First-principles data

Crystal, Space group, Case, Theory, Remark, Isotropic ⁹¹Zr HFCC [MHz]
m-O2Zr, -, "vacancy–Nb defect pair (V_O–Nb_Zr), charge -1, spin 1, on the O site with 4 Zr at a mean 2.21 Å, about C1 symmetry, nucleus: Zr with 6 O at 2.08 to 2.20 Å, 3.31 Å from the atom with the most spin", PBEsol on HSE06 geometries, hardly checked against measurements for such a metal; the isotropic part is numerically unsure by about 3 MHz; the isotropic part lacks core polarization, 9.38
ordered Hf0.5Zr0.5O2, Pc, "N–Ga defect pair (N_O–Ga_Hf), polar orthorhombic phase, Hf and Zr in alternate (001) planes, charge +1, spin 1/2, on the O site with 2 Hf and 1 Zr at a mean 2.11 Å, about C1 symmetry, nucleus: Zr with 7 O at 2.04 to 2.31 Å, 3.08 Å from the atom with the most spin", DD-PBE0 on HSE06 geometries, the isotropic part is numerically unsure by about 3 MHz; the isotropic part lacks core polarization, -19.6